Pd<sub>5</sub>Sn in No. 67 by PBEsol -> DOS near E<sub>F</sub> (about ±0.4 eV) 0.809 states/eV per atom, Hill shear modulus 51.97 GPa, VRH-averaged elastic modulus E 142.8 GPa, Voigt-Reuss-Hill Poisson ratio ν<sub>VRH</sub> 0.373, longitudinal sound speed in the polycrystalline material 4.673 km s⁻¹, polycrystalline transverse sound velocity 2.100 km s⁻¹